Task: estimate the RPBE at r2SCAN's lattice result for B on Si's site next to Zn on Si's site in diamond cubic Si [Fd-3m] (charge -1, C3v symmetry).
Answer: average B–Si bond length (3 bonds of the defect B, 64-site supercell, single k-point) 2.036 angstrom